DFT-PBEsol run on TiSiO4 [Pmmm], -2% biaxial strain in the (001) plane finished: largest Ti–ligand distance in the first coordination shell = 1.950 Å, out-of-plane strain ε⊥ for the (001) orientation = 0.741 %
DFT-r2SCAN run on monoclinic SnGe [No. 12], -1.6% (001) biaxial strain finished: a-axis length = 14.07 Å, unit-cell edge length b = 4.265 Å, cell parameter along the c axis = 7.585 Å, density ρ = 5.653 g/cm³, average distance from each atom to its closest neighbor = 2.545 Å, shortest center-to-vertex distance in the Sn coordination polyhedron = 2.630 Å
OFR2 run on tetragonal Sr2RuSe4 [No. 139] finished: DOS within ~0.2 eV of EF = 0.811 states/eV per atom
DFT-HSE06 run on B2 MnPd, -2.4% (001) biaxial strain (remark: not the ground state) finished: DOS within ~0.2 eV of EF = 0.276 states/eV per atom, DOS spin polarization near EF = -4.00 %, maximum site-projected spin moment = 4.469 Bohr magnetons, mean in-plane stress σ∥ (positive = tensile) = 0.421 GPa; vs lab value: unstrained MnPd (P4/mmm): ordered moment 4.4 μB (for Mn, neutron diffraction)